When Zr2SiSe in P63/mmc is calculated with r2SCAN, the mass per unit volume is 5.92 g/cc, the ΔE vs. competing phases is 74 meV/atom, the cohesive energy per atom is 5.83 eV atom⁻¹ and the DOS(E_F) is 0.31 per eV per atom.
We ran r2SCAN on MgAuAl (112) in P4/nmm and found that its vacuum work function is 4.0 eV.
We ran r²SCAN+rVV10 on MgSb2S4 in Pnma and found that its bulk modulus K is 37 GPa.
We ran HSE06+D3 on SnSeS in R3m and found that its cell volume per atom is 24 Å3/atom.
When Hg2GaCl5 in Cmme is calculated with r²SCAN+rVV10, the theoretical direct band gap is 2.38 eV.
When B2CN2 in Pmn21 is calculated with HSE06, the formation enthalpy is -0.9 eV atom⁻¹.
When Cs4Cu6O5 in P-62c (temperature: 300) is calculated with r²SCAN+U, the c-axis lattice thermal conductivity at 300 K from the Boltzmann transport equation with r2SCAN+U is 0.43 W/(m·K).
When KCaHF2 in Pnma is calculated with HSE06, the theoretical energy gap is 6.2 eV.
We ran r²SCAN+rVV10 on the (001) surface of Na5Ge2Se5 in P-1 and found that its surface energy per unit area is 0.3 J/m^2.
We ran r2SCAN on HfTaIr6B8 in P-6 and found that its cell volume per atom is 11 Å3/atom.
When Li2Sc2HfC2O2 in R-3m is calculated with r2SCAN, the cell volume per atom is 11 Å3/atom.
When YMg2 in Fd-3m is calculated with r2SCAN, the bulk modulus K is 44 GPa.
When Ba2RhCd in P21/m is calculated with r²SCAN, for the best-conducting or the mean polarisation (remark: above a zero of ε1 at 0.81 eV that is too damped to count), the lowest plasmon energy for the most conductive or the average polarisation is 8.19 eV.
We ran r2SCAN on Sc4TiN5 in I4/m (spin-orbit: if heavy) and found that its electrical resistivity of a square nanowire 8 nm wide at 300 K (r2SCAN, with any SOC correction) is 39.2 μΩ·cm.
When Tl2SrTiS4 in P21212 is calculated with r²SCAN+rVV10, the formation enthalpy is -1.3 eV atom⁻¹.
When ZnSc6S4 in Cmcm is calculated with r2SCAN, the bulk modulus K is 94 GPa.